Simulation summary

[r²SCAN] CaU2O7 (R-3m): U 6d PDOS per atom integrated over occupied states = 1.5, U 6d-band center vs. VBM (occupied states) = -3.47 eV, U 5f PDOS per atom integrated over occupied states = 2.4, U 5f-band center vs. VBM (occupied states) = -1.74 eV, O 2p PDOS per atom integrated over occupied states = 4.6, O 2p-band center vs. VBM (occupied states) = -2.08 eV
[r²SCAN] CrMnZn (Imm2): Cr 3d PDOS per atom integrated over occupied states = 5.2, mean energy of the filled chromium 3d states measured from the Fermi level = -2.38 eV, Mn 3d PDOS per atom integrated over occupied states = 5.6, mean energy of the filled manganese 3d states measured from the Fermi level = -3.33 eV, Zn 3d PDOS per atom integrated over occupied states = 9.9, mean energy of the filled zinc 3d states measured from the Fermi level = -7.63 eV
[r²SCAN] Ag6PdF12 (R-3): Ag 4d PDOS per atom integrated over occupied states = 9.7, mean energy of the filled silver 4d states measured from the Fermi level = -1.84 eV, Pd 4d PDOS per atom integrated over occupied states = 7.7, mean energy of the filled palladium 4d states measured from the Fermi level = -4.34 eV, F 2p PDOS per atom integrated over occupied states = 5.6, mean energy of the filled fluorine 2p states measured from the Fermi level = -4.37 eV
[r²SCAN] SrNiCuAl5 (Imm2): Ni 3d PDOS per atom integrated over occupied states = 9.0, mean energy of the filled nickel 3d states measured from the Fermi level = -2.35 eV, Cu 3d PDOS per atom integrated over occupied states = 9.7, mean energy of the filled copper 3d states measured from the Fermi level = -4.11 eV, Al 3p PDOS per atom integrated over occupied states = 2.4, mean energy of the filled aluminum 3p states measured from the Fermi level = -3.37 eV
[r²SCAN] CaAc2B10O19 (C2): O 2p PDOS per atom integrated over occupied states = 4.9, O 2p-band center vs. VBM (occupied states) = -3.00 eV
[r²SCAN] Mg2Mn3VS8 (C2/m): Mn 3d PDOS per atom integrated over occupied states = 5.2, Mn 3d-band center vs. VBM (occupied states) = -3.37 eV, V 3d PDOS per atom integrated over occupied states = 3.6, V 3d-band center vs. VBM (occupied states) = -1.99 eV, S 3p PDOS per atom integrated over occupied states = 5.0, S 3p-band center vs. VBM (occupied states) = -3.16 eV
[r2SCAN+U] La2CoGaO6 (R-3): Ga 4s PDOS per atom integrated over occupied states = 0.4, Ga 4s-band center vs. VBM (occupied states) = -6.39 eV, Ga 4p PDOS per atom integrated over occupied states = 0.7, Ga 4p-band center vs. VBM (occupied states) = -4.09 eV, O 2p PDOS per atom integrated over occupied states = 4.9, O 2p-band center vs. VBM (occupied states) = -2.27 eV
[r²SCAN] Ni5Ir2GaSi2 (P4/mbm): Ga 4p PDOS per atom integrated over occupied states = 2.4, mean energy of the filled gallium 4p states measured from the Fermi level = -4.34 eV, Si 3p PDOS per atom integrated over occupied states = 2.9, mean energy of the filled silicon 3p states measured from the Fermi level = -5.41 eV
[r²SCAN] BaNiGa4 (Pmma): Ga 4p PDOS per atom integrated over occupied states = 2.2, mean energy of the filled gallium 4p states measured from the Fermi level = -3.44 eV
[r²SCAN] Zr2Ni2Pd2InAl (P-4m2): In 5s PDOS per atom integrated over occupied states = 1.1, mean energy of the filled indium 5s states measured from the Fermi level = -6.56 eV, In 5p PDOS per atom integrated over occupied states = 2.5, mean energy of the filled indium 5p states measured from the Fermi level = -3.07 eV, Al 3p PDOS per atom integrated over occupied states = 2.5, mean energy of the filled aluminum 3p states measured from the Fermi level = -3.18 eV
[r2SCAN+rVV10] Li4Ba3Bi4 (Immm): Ba 5p PDOS per atom integrated over occupied states = 6.0, mean energy of the filled barium 5p states measured from the Fermi level = -13.68 eV, Bi 6s PDOS per atom integrated over occupied states = 1.8, mean energy of the filled bismuth 6s states measured from the Fermi level = -10.05 eV, Bi 6p PDOS per atom integrated over occupied states = 4.6, mean energy of the filled bismuth 6p states measured from the Fermi level = -1.57 eV
[r²SCAN] Zr3GeP (Cmcm): Zr 4d PDOS per atom integrated over occupied states = 3.1, mean energy of the filled zirconium 4d states measured from the Fermi level = -2.10 eV, Ge 4s PDOS per atom integrated over occupied states = 1.4, mean energy of the filled germanium 4s states measured from the Fermi level = -8.75 eV, Ge 4p PDOS per atom integrated over occupied states = 3.1, mean energy of the filled germanium 4p states measured from the Fermi level = -2.56 eV
[r²SCAN] CsCa(CO3)F (P-62m): F 2p PDOS per atom integrated over occupied states = 5.8, F 2p-band center vs. VBM (occupied states) = -2.83 eV
[r2SCAN+rVV10] TlMg2In2Cl7 (C2/m): Tl 6s PDOS per atom integrated over occupied states = 2.0, Tl 6s-band center vs. VBM (occupied states) = -3.57 eV, Tl 6p PDOS per atom integrated over occupied states = 0.7, In 5s PDOS per atom integrated over occupied states = 1.9, In 5s-band center vs. VBM (occupied states) = -1.81 eV, In 5p PDOS per atom integrated over occupied states = 0.7
[r²SCAN] CoRh2Pt (P4/mmm): Co 3d PDOS per atom integrated over occupied states = 7.5, mean energy of the filled cobalt 3d states measured from the Fermi level = -2.96 eV, Rh 4d PDOS per atom integrated over occupied states = 8.3, mean energy of the filled rhodium 4d states measured from the Fermi level = -2.90 eV, Pt 5d PDOS per atom integrated over occupied states = 8.9, mean energy of the filled platinum 5d states measured from the Fermi level = -3.86 eV
[r2SCAN+rVV10] Cd(H2PO3)2·H2O (P-1): Cd 4d PDOS per atom integrated over occupied states = 10, Cd 4d-band center vs. VBM (occupied states) = -5.35 eV, H 1s PDOS per atom integrated over occupied states = 0.6, H 1s-band center vs. VBM (occupied states) = -5.00 eV, P 3p PDOS per atom integrated over occupied states = 1.5, P 3p-band center vs. VBM (occupied states) = -5.07 eV
[r²SCAN] hexagonal Laves phase TaV2: Ta 5d PDOS per atom integrated over occupied states = 4.0, mean energy of the filled tantalum 5d states measured from the Fermi level = -1.51 eV, V 3d PDOS per atom integrated over occupied states = 4.0, mean energy of the filled vanadium 3d states measured from the Fermi level = -1.28 eV
[r²SCAN] Pd6Bi2P (Fm-3m): Pd 4d PDOS per atom integrated over occupied states = 9.3, mean energy of the filled palladium 4d states measured from the Fermi level = -2.96 eV, Bi 6s PDOS per atom integrated over occupied states = 1.9, mean energy of the filled bismuth 6s states measured from the Fermi level = -10.69 eV, Bi 6p PDOS per atom integrated over occupied states = 2.9, mean energy of the filled bismuth 6p states measured from the Fermi level = -3.72 eV
[r2SCAN+rVV10] C24H26N6O4 (P-1): N 2p PDOS per atom integrated over occupied states = 3.4, N 2p-band center vs. VBM (occupied states) = -4.62 eV
[r2SCAN+U+rVV10] NaCa2MnCl8 (P2/m): Mn 3d PDOS per atom integrated over occupied states = 5.0, Mn 3d-band center vs. VBM (occupied states) = -3.51 eV, Cl 3p PDOS per atom integrated over occupied states = 5.7, Cl 3p-band center vs. VBM (occupied states) = -1.40 eV
[r²SCAN] Ti6IrAl (Amm2): Ti 3d PDOS per atom integrated over occupied states = 2.9, mean energy of the filled titanium 3d states measured from the Fermi level = -1.45 eV, Ir 5d PDOS per atom integrated over occupied states = 7.9, mean energy of the filled iridium 5d states measured from the Fermi level = -3.40 eV, Al 3p PDOS per atom integrated over occupied states = 2.7, mean energy of the filled aluminum 3p states measured from the Fermi level = -2.53 eV
[r2SCAN+rVV10] sodium dipotassium citrate (C6H5K2NaO7) (P-1): K 3p PDOS per atom integrated over occupied states = 6.0, K 3p-band center vs. VBM (occupied states) = -11.59 eV, H 1s PDOS per atom integrated over occupied states = 0.6, H 1s-band center vs. VBM (occupied states) = -5.17 eV, C 2p PDOS per atom integrated over occupied states = 2.3, C 2p-band center vs. VBM (occupied states) = -5.22 eV
[r2SCAN+rVV10] CdI2-type GeI2 (P-3m1): Ge 4s PDOS per atom integrated over occupied states = 2.0, Ge 4s-band center vs. VBM (occupied states) = -6.54 eV, Ge 4p PDOS per atom integrated over occupied states = 1.9, I 5p PDOS per atom integrated over occupied states = 5.1, I 5p-band center vs. VBM (occupied states) = -2.10 eV
[r2SCAN+rVV10] Sn6GeF16 (C2/c): Ge 4p PDOS per atom integrated over occupied states = 0.7, Ge 4p-band center vs. VBM (occupied states) = -6.23 eV, F 2p PDOS per atom integrated over occupied states = 5.6, F 2p-band center vs. VBM (occupied states) = -4.16 eV
[r2SCAN+rVV10] Sr2MgZnBi4 (I-4m2): Zn 3d PDOS per atom integrated over occupied states = 10, mean energy of the filled zinc 3d states measured from the Fermi level = -7.80 eV, Bi 6s PDOS per atom integrated over occupied states = 1.8, mean energy of the filled bismuth 6s states measured from the Fermi level = -10.92 eV, Bi 6p PDOS per atom integrated over occupied states = 4.2, mean energy of the filled bismuth 6p states measured from the Fermi level = -2.37 eV
[r²SCAN] Ca8RhAu2 (C2/m): Rh 4d PDOS per atom integrated over occupied states = 9.1, mean energy of the filled rhodium 4d states measured from the Fermi level = -1.80 eV, Au 5d PDOS per atom integrated over occupied states = 9.8, mean energy of the filled gold 5d states measured from the Fermi level = -4.74 eV
[r²SCAN] GdNb2O6 (P-1): O 2p PDOS per atom integrated over occupied states = 4.9, O 2p-band center vs. VBM (occupied states) = -5.78 eV
[r2SCAN+rVV10] C16H30NiO6 (P-1): O 2p PDOS per atom integrated over occupied states = 4.7, O 2p-band center vs. VBM (occupied states) = -4.83 eV
[r²SCAN] K3Ta2AsS11 (Cc): K 3p PDOS per atom integrated over occupied states = 6.0, K 3p-band center vs. VBM (occupied states) = -13.19 eV, Ta 5d PDOS per atom integrated over occupied states = 3.7, As 4s PDOS per atom integrated over occupied states = 1.7, As 4s-band center vs. VBM (occupied states) = -10.45 eV, As 4p PDOS per atom integrated over occupied states = 2.8
[r²SCAN] Ba2SmCu3O7 (Pmmm): Ba 5p PDOS per atom integrated over occupied states = 5.9, mean energy of the filled barium 5p states measured from the Fermi level = -10.87 eV, Sm 5d PDOS per atom integrated over occupied states = 1.3, mean energy of the filled samarium 5d states measured from the Fermi level = -3.52 eV, Cu 3d PDOS per atom integrated over occupied states = 9.2, mean energy of the filled copper 3d states measured from the Fermi level = -2.75 eV
[r²SCAN] Y2SnSi (Amm2): Si 3p PDOS per atom integrated over occupied states = 3.0, mean energy of the filled silicon 3p states measured from the Fermi level = -2.68 eV
[r²SCAN] Cu2IrIn (P4/mmm): In 5p PDOS per atom integrated over occupied states = 2.4, mean energy of the filled indium 5p states measured from the Fermi level = -4.39 eV